Computed values

At the LDA level, polar orthorhombic (space group No. 29) Hf0.5Zr0.5O2 with Ca on 3.12% of cation sites, compensating V_O on 1.56% and uncompensated V_O on 1.56% of O sites (0 GPa, one Zr16Hf15CaO62 quasirandom supercell, spatially uniform +P to −P switching, tetragonal pathway) (remark: the same calculation in r2SCAN+rVV10 missed its lab check; real films switch at far lower fields) shows an intrinsic coercive field from the path's steepest slope (forward) of 8.0 MV/cm and an intrinsic coercive field from the path's steepest slope (backward) of 8.5 MV/cm.
According to LDA, Si-doped polar orthorhombic (Pca2_1) HfO2 with Si on 6.25% of cation sites, the dopants filling adjacent cation planes normal to the polar phase's c axis in turn (mechanically free, Hf30Si2O64 cell, homogeneous polarization reversal along the pathway through the tetragonal polymorph) (remark: the same calculation in r2SCAN+rVV10 missed its lab check; the tetragonal structure is distorted; real films switch at far lower fields) has an intrinsic coercive field from the path's steepest slope (forward) of 10.3 MV/cm and an intrinsic coercive field from the path's steepest slope (backward) of 10.3 MV/cm.
According to r²SCAN, w-Al0.75Sc0.25N:Ga with Ga at 33.3% of cation sites (no applied stress, one quasirandom Al20Ga16Sc12N48 supercell, single-domain homogeneous reversal by way of the h-BN-type structure) (remark: the same calculation in r2SCAN+rVV10 missed its lab check; real films switch at far lower fields) has an intrinsic coercive field from the path's steepest slope (forward) of 24.4 MV/cm and an intrinsic coercive field from the path's steepest slope (backward) of 24.0 MV/cm.
At the r2SCAN+rVV10 level, Al/F co-substituted polar orthorhombic Hf0.5Zr0.5O2, Al at 12.5% of the cation sublattice and F at 6.25% of the anion sublattice (0 GPa, one Hf14Zr14Al4O60F4 quasirandom supercell, spatially uniform +P to −P switching, tetragonal pathway) (remark: this method missed its lab check; a more distorted form of the stress-free polar phase is lower; the tetragonal structure is distorted; real films switch at far lower fields) shows an intrinsic coercive field from the path's steepest slope (forward) of 16.9 MV/cm and an intrinsic coercive field from the path's steepest slope (backward) of 21.1 MV/cm.
According to r²SCAN, w-Al0.75Sc0.25N:Y with Y at 16.7% of cation sites (film orientation (0001), biaxial strain -2%, one Al28Sc12Y8N48 SQS, switching path: uniform, via layered hexagonal) (remark: the same calculation in r2SCAN+rVV10 missed its lab check; real films switch at far lower fields) has an intrinsic coercive field from the path's steepest slope (forward) of 31.2 MV/cm and an intrinsic coercive field from the path's steepest slope (backward) of 31.6 MV/cm.
According to r²SCAN, Al/F co-substituted polar orthorhombic Hf0.5Zr0.5O2, Al at 3.12% of the cation sublattice and F at 1.56% of the anion sublattice (unstressed, a single quasi-random Zr16Hf15AlO63F supercell, uniform P reversal in which polar and spacer layers trade places) (remark: the same calculation in r2SCAN+rVV10 missed its lab check; another path to the same state is lower; real films switch at far lower fields) has an intrinsic coercive field from the path's steepest slope (forward) of 12.4 MV/cm and an intrinsic coercive field from the path's steepest slope (backward) of 10.3 MV/cm.
At the r2SCAN+rVV10 level, w-AlN:B with B at 8.33% of cation sites (film orientation (0001), biaxial strain +3%, one Al44B4N48 SQS, switching path: uniform, via layered hexagonal) (remark: this method missed its lab check; real films switch at far lower fields) shows an intrinsic coercive field from the path's steepest slope (forward) of 25.2 MV/cm and an intrinsic coercive field from the path's steepest slope (backward) of 25.2 MV/cm.
According to PBEsol, Pca2_1 HfO2:(La,Ti) with 12.5% La and 6.25% Ti on the cation sublattice and 3.12% charge-compensating V_O on the O sublattice (unstressed, a single quasi-random Hf26La4Ti2O62 supercell, uniform P reversal in which polar and spacer layers trade places) (remark: the same calculation in r2SCAN+rVV10 missed its lab check; the polar phase is strongly distorted; probably an upper bound; real films switch at far lower fields) has an intrinsic coercive field from the path's steepest slope (forward) of 8.0 MV/cm and an intrinsic coercive field from the path's steepest slope (backward) of 2.2 MV/cm.
At the r²SCAN level, polar orthorhombic (Pca21) Hf0.5Zr0.5O2 with La on 6.25% of the cation sites and compensating vacancies on 1.56% of the O sites ((111) film at -1% biaxial strain, one quasi-random Hf15Zr15La2O63 cell, uniform polarization reversal with oxygen crossing the cation planes, through Pbcm) (remark: the same calculation in r2SCAN+rVV10 missed its lab check; real films switch at far lower fields) shows an intrinsic coercive field from the path's steepest slope (forward) of 16.6 MV/cm and an intrinsic coercive field from the path's steepest slope (backward) of 16.0 MV/cm.
According to PBEsol, polar orthorhombic (Pca21) ZrO2 with Y on 6.25% of the cation sites, compensating vacancies on 1.56% of the O sites and uncompensated vacancies on 3.12% of the O sites (stress-free, one quasi-random Zr30Y2O61 cell, uniform polarization reversal through the tetragonal structure) (remark: the same calculation in r2SCAN+rVV10 missed its lab check; real films switch at far lower fields) has an intrinsic coercive field from the path's steepest slope (forward) of 9.5 MV/cm and an intrinsic coercive field from the path's steepest slope (backward) of 5.8 MV/cm.
According to r²SCAN, Lu,Nb-codoped polar orthorhombic HfO2 (Pca2₁) with 6.25% Lu and 6.25% Nb on the cation sites (unstressed, one Hf28Lu2Nb2O64 SQS, uniform polarization inversion, SA-type oxygen displacement across the cation planes, Pbcm structure on the path) (remark: the same calculation in r2SCAN+rVV10 missed its lab check; real films switch at far lower fields) has an intrinsic coercive field from the path's steepest slope (forward) of 18.2 MV/cm and an intrinsic coercive field from the path's steepest slope (backward) of 18.1 MV/cm.
According to PBEsol, polar o-HfO2 with 3.12% of the cations replaced by Ca and 1.56% of the O sites left vacant as compensation (film orientation (111), biaxial strain +1%, one Hf31CaO63 SQS, switching path: uniform, via Pbcm, oxygen through the cation planes) (remark: the same calculation in r2SCAN+rVV10 missed its lab check; real films switch at far lower fields) has an intrinsic coercive field from the path's steepest slope (forward) of 20.2 MV/cm and an intrinsic coercive field from the path's steepest slope (backward) of 18.8 MV/cm.
At the LDA level, polar o-ZrO2 with 6.25% of the cations replaced by Fe and 1.56% of the O sites left vacant as compensation (unstressed, a single quasi-random Zr30Fe2O63 supercell, uniform P reversal in which polar and spacer layers trade places) (remark: the same calculation in r2SCAN+rVV10 missed its lab check; real films switch at far lower fields) shows an intrinsic coercive field from the path's steepest slope (forward) of 8.3 MV/cm and an intrinsic coercive field from the path's steepest slope (backward) of 6.5 MV/cm.
At the r2SCAN+rVV10 level, GaN (wurtzite), Ge content 18.8% of cation sites, compensating cation vacancies 6.25% of cation sites (no applied stress, one quasirandom Ga36Ge9N48 supercell, single-domain homogeneous reversal by way of the h-BN-type structure) (remark: this method missed its lab check; real films switch at far lower fields) shows an intrinsic coercive field from the path's steepest slope (forward) of 38.2 MV/cm and an intrinsic coercive field from the path's steepest slope (backward) of 38.2 MV/cm.
At the PBEsol level, polar orthorhombic (Pca21) HfO2 with Sc on 6.25% of the cation sites and F on 3.12% of the anion sites (stress-free, one quasi-random Hf30Sc2O62F2 cell, uniform polarization reversal with the polar and spacer layers swapping roles) (remark: the same calculation in r2SCAN+rVV10 missed its lab check; another path to the same state is lower; real films switch at far lower fields) shows an intrinsic coercive field from the path's steepest slope (forward) of 17.5 MV/cm and an intrinsic coercive field from the path's steepest slope (backward) of 12.9 MV/cm.
At the r²SCAN level, w-ZnO:Cd with Cd at 25% of cation sites (no applied stress, one quasirandom Zn36Cd12O48 supercell, single-domain homogeneous reversal by way of the h-BN-type structure) (remark: the same calculation in r2SCAN+rVV10 missed its lab check; real films switch at far lower fields) shows an intrinsic coercive field from the path's steepest slope (forward) of 16.6 MV/cm and an intrinsic coercive field from the path's steepest slope (backward) of 16.3 MV/cm.
According to r²SCAN, Lu,Ta-codoped polar orthorhombic Hf0.5Zr0.5O2 (Pca2₁) with 6.25% Lu and 6.25% Ta on the cation sites (unstressed, a single quasi-random Hf14Zr14Lu2Ta2O64 supercell, uniform P reversal in which polar and spacer layers trade places) (remark: the same calculation in r2SCAN+rVV10 missed its lab check; another path to the same state is lower; real films switch at far lower fields) has an intrinsic coercive field from the path's steepest slope (forward) of 12.2 MV/cm and an intrinsic coercive field from the path's steepest slope (backward) of 12.0 MV/cm.
According to PBEsol, Y,Ta-codoped polar orthorhombic ZrO2 (Pca2₁) with 6.25% Y and 6.25% Ta on the cation sites (film orientation (001), biaxial strain 0%, one Zr28Y2Ta2O64 SQS, switching path: uniform, via Pbcm, oxygen through the cation planes) (remark: the same calculation in r2SCAN+rVV10 missed its lab check; real films switch at far lower fields) has an intrinsic coercive field from the path's steepest slope (forward) of 14.9 MV/cm and an intrinsic coercive field from the path's steepest slope (backward) of 15.1 MV/cm.
According to LDA, wurtzite Al0.75Sc0.25N with Y on 2.08% of the cation sites (stress-free, one quasi-random Al35Sc12YN48 cell, uniform polarization reversal through the layered hexagonal structure) (remark: the same calculation in r2SCAN+rVV10 missed its lab check; real films switch at far lower fields) has an intrinsic coercive field from the path's steepest slope (forward) of 13.2 MV/cm and an intrinsic coercive field from the path's steepest slope (backward) of 12.5 MV/cm.
At the LDA level, polar o-ZrO2 with 6.25% of the cations replaced by Gd and 1.56% of the O sites left vacant as compensation (uniform switching with polar-spacer interchange, (001) film, ε_biax = 0%, one quasirandom Zr30Gd2O63 cell) (remark: the same calculation in r2SCAN+rVV10 missed its lab check; real films switch at far lower fields) shows an intrinsic coercive field from the path's steepest slope (forward) of 5.7 MV/cm and an intrinsic coercive field from the path's steepest slope (backward) of 4.3 MV/cm.
At the PBEsol level, polar orthorhombic (Pca21) ZrO2 with Si on 6.25% of the cation sites (uniform switching with polar-spacer interchange, (111) film, ε_biax = -1%, one quasirandom Zr30Si2O64 cell) (remark: the same calculation in r2SCAN+rVV10 missed its lab check; real films switch at far lower fields) shows an intrinsic coercive field from the path's steepest slope (forward) of 6.6 MV/cm and an intrinsic coercive field from the path's steepest slope (backward) of 10.5 MV/cm.
According to r²SCAN, polar orthorhombic (Pca21) Hf0.5Zr0.5O2 with Ge on 6.25% of the cation sites (film orientation (111), biaxial strain -2%, one Hf15Zr15Ge2O64 SQS, switching path: uniform, via Pbcm, oxygen through the cation planes) (remark: the same calculation in r2SCAN+rVV10 missed its lab check; real films switch at far lower fields) has an intrinsic coercive field from the path's steepest slope (forward) of 18.1 MV/cm and an intrinsic coercive field from the path's steepest slope (backward) of 17.6 MV/cm.
At the r2SCAN+rVV10 level, Zr-doped polar orthorhombic (Pca2_1) HfO2 with Zr on 75% of cation sites, the dopants filling adjacent cation planes normal to the polar phase's c axis in turn (shift-across path via Pbcm (O crosses the cation planes), homogeneous reversal, Zr24Hf8O64 cell, zero stress) (remark: this method missed its lab check; real films switch at far lower fields) shows an intrinsic coercive field from the path's steepest slope (forward) of 14.6 MV/cm and an intrinsic coercive field from the path's steepest slope (backward) of 14.6 MV/cm.
According to r2SCAN+rVV10, Al,Nb-codoped polar orthorhombic HfO2 (Pca2₁) with 12.5% Al and 12.5% Nb on the cation sites (unstressed, a single quasi-random Hf24Al4Nb4O64 supercell, uniform P reversal in which polar and spacer layers trade places) (remark: this method missed its lab check; real films switch at far lower fields) has an intrinsic coercive field from the path's steepest slope (forward) of 9.1 MV/cm and an intrinsic coercive field from the path's steepest slope (backward) of 6.4 MV/cm.
At the r2SCAN+rVV10 level, polar o-HfO2 with 6.25% of the cations replaced by Sm and 1.56% of the O sites left vacant as compensation (0 GPa, one Hf30Sm2O63 quasirandom supercell, spatially uniform +P to −P switching, tetragonal pathway) (remark: this method missed its lab check; the tetragonal structure is distorted; real films switch at far lower fields) shows an intrinsic coercive field from the path's steepest slope (forward) of 15.8 MV/cm and an intrinsic coercive field from the path's steepest slope (backward) of 11.2 MV/cm.
According to r2SCAN+rVV10, wurtzite Al0.75Sc0.25N with La on 8.33% of the cation sites ((0001) film at -1% biaxial strain, one quasi-random Al32Sc12La4N48 cell, uniform polarization reversal through the layered hexagonal structure) (remark: this method missed its lab check; real films switch at far lower fields) has an intrinsic coercive field from the path's steepest slope (forward) of 33.9 MV/cm and an intrinsic coercive field from the path's steepest slope (backward) of 32.8 MV/cm.
At the r2SCAN+rVV10 level, In,Nb-codoped polar orthorhombic HfO2 (Pca2₁) with 6.25% In and 6.25% Nb on the cation sites (0 GPa, one Hf28In2Nb2O64 quasirandom supercell, spatially uniform +P to −P switching, tetragonal pathway) (remark: this method missed its lab check; the tetragonal structure is distorted; real films switch at far lower fields) shows an intrinsic coercive field from the path's steepest slope (forward) of 18.0 MV/cm and an intrinsic coercive field from the path's steepest slope (backward) of 18.6 MV/cm.
According to r2SCAN+rVV10, polar orthorhombic (Pca21) Hf0.5Zr0.5O2 with Ce on 6.25% of the cation sites (film orientation (001), biaxial strain -3%, one Hf15Zr15Ce2O64 SQS, switching path: uniform, via Pbcm, oxygen through the cation planes) (remark: this method missed its lab check; real films switch at far lower fields) has an intrinsic coercive field from the path's steepest slope (forward) of 24.1 MV/cm and an intrinsic coercive field from the path's steepest slope (backward) of 18.3 MV/cm.
At the r2SCAN+rVV10 level, polar orthorhombic (Pca21) ZrO2 with Lu on 12.5% of the cation sites and compensating vacancies on 3.12% of the O sites (stress-free, one quasi-random Zr28Lu4O62 cell, uniform polarization reversal through the tetragonal structure) (remark: this method missed its lab check; the path passes a structure below both polar states; real films switch at far lower fields) shows an intrinsic coercive field from the path's steepest slope (forward) of 7.4 MV/cm and an intrinsic coercive field from the path's steepest slope (backward) of 8.1 MV/cm.
At the r²SCAN level, polar o-ZrO2 with 3.12% of the cations replaced by Co and 1.56% of the O sites left vacant as compensation (0 GPa, one Zr31CoO63 quasirandom supercell, spatially uniform +P to −P switching, tetragonal pathway) (remark: the same calculation in r2SCAN+rVV10 missed its lab check; real films switch at far lower fields) shows an intrinsic coercive field from the path's steepest slope (forward) of 8.4 MV/cm and an intrinsic coercive field from the path's steepest slope (backward) of 6.6 MV/cm.
According to PBEsol, polar o-Hf0.5Zr0.5O2 with 6.25% of the cations replaced by Gd and 1.56% of the O sites left vacant as compensation (film orientation (001), biaxial strain +3%, one Hf15Zr15Gd2O63 SQS, switching path: uniform, via Pbcm, oxygen through the cation planes) (remark: the same calculation in r2SCAN+rVV10 missed its lab check; real films switch at far lower fields) has an intrinsic coercive field from the path's steepest slope (forward) of 15.8 MV/cm and an intrinsic coercive field from the path's steepest slope (backward) of 15.3 MV/cm.
According to r2SCAN+rVV10, w-GaN:Lu with Lu at 16.7% of cation sites (film orientation (0001), biaxial strain +1%, one Ga40Lu8N48 SQS, switching path: uniform, via layered hexagonal) (remark: this method missed its lab check; real films switch at far lower fields) has an intrinsic coercive field from the path's steepest slope (forward) of 33.3 MV/cm and an intrinsic coercive field from the path's steepest slope (backward) of 33.6 MV/cm.